Calculated properties

Formula; Symmetry; Theory; Mean distance from Bi to its 2 nearest neighbours [Å]
monoclinic Mg2Bi3As; #5; HSE06; 2.886